Simulation summary

IrO$_{2}$ (iridium oxide) (P4$_{2}$/mnm, No. 136), Na impurity, chemical potentials bounded by the elemental phases or spontaneous vacancy formation, competing compounds not considered | optB86b-vdW on r2SCAN geometries (remark: the same calculation in r2SCAN missed its lab check; this route is in doubt) | equilibrium activation energy Q for diffusion via Ir vacancies in the Ir-rich limit, measured from its lowest-energy site 6.89 eV | activation energy for Ir-vacancy-mediated diffusion at equilibrium under O-rich conditions, referenced to the most stable site 4.05 eV